{"compound": "baddeleyite-type HfO2", "system": "Lu on the Hf site adjacent to Ca on the Hf site", "method": "HSE06", "remark": "the host may rearrange around Ca_Hf–Lu_Hf(0); the host may rearrange around Ca_Hf(0)", "complex binding energy (Ca_Hf (q = 0) + Lu_Hf (q = 0) → (Ca_Hf–Lu_Hf) (q = 0), > 0 is attractive) [eV]": 0.79}